When Hf4ZrN4 in I4/m, #87 is calculated with r2SCAN meta-GGA, the DOS within ~0.2 eV of E_F is 0.408 states/eV per atom.

We ran B1WC on PbHgSe2 in I-42d and found that its calculated bandgap energy is 1.6 eV.

When Ca2TeF2 in P-3m1, #164 (under biaxial strain of -1.5% in the (11-20) plane) is calculated with DFT-LDA (remark: doubtful), the hole conductivity effective mass (directional harmonic mean) is 0.549 m₀.

When BaAgCrTe3 in P21/m (spins ferromagnetic) is calculated with DFT (PBEsol), the net magnetization is 0.5 Bohr magnetons per atom.

When HfZr6In in Amm2 is calculated with mTASK, the calculated bandgap energy is 0.0 eV.

When Y5NiSe4 in I4/m, #87 is calculated with SOGGA, the DOS within ~0.2 eV of E_F is 0.687 states/eV per atom.

We ran SevenNet-0+D3(BJ) (machine-learned potential) on Sc4InAl2N7 in R-3m, #166 and found that its bulk modulus B is 242 GPa.

When TiTaNbN3 in P3m1, #156 (6 GPa) is calculated with r2SCAN meta-GGA, the DOS within ~0.2 eV of E_F is 0.418 states/eV per atom.

We ran vdW-DF3-opt1 on Mg3WPd12 in P4/mmm (at 12 GPa) and found that its calculated bandgap energy is 0.0 eV.

When LuNiIn2 in Cmcm is calculated with AM05, the mean atomic volume is 19 Å^3/atom.

When Sr2CdPBi in Cmc21, #36 is calculated with MACE-MPA-0+D3(BJ) (machine-learned potential) (remark: without LO-TO splitting), the highest phonon wavenumber at q = 0 (without LO–TO splitting) is 226 cm^-1.

We ran HSE06+D3(BJ) on C8H10ClN3O in P-1, #2 (1.5 GPa) and found that its calculated lowest direct bandgap is 3.682 eV.